| crystal | space group | case | theory | remark | result |
|---|---|---|---|---|---|
| BHCl(a) → BCl(a) + H(a) on the Mo(321) facet | - | - | harmonic transition-state theory on r²SCAN+rVV10//rev-vdW-DF2 | the same calculation in rev-vdW-DF2 missed its lab check on barriers | lg(k_fwd/s⁻¹) at 200 °C 10.4; lg(k_fwd/s⁻¹) at 300 °C 10.8; lg(k_fwd/s⁻¹) at 400 °C 11.2; log10 kb (s⁻¹ per site, unit coverages) at 300 °C 4.2 |
| molybdenite (MoS₂) | P6₃/mmc | Mo-site Mn (MnMo) | G0W0 from r²SCAN + r²SCAN+rVV10 relaxation energies | a lower state may be missing; less sure for a partly filled d or f shell; not converged with the cell's size; not checked against measurements | (+1/0) CTL above the VBM 0.34 eV |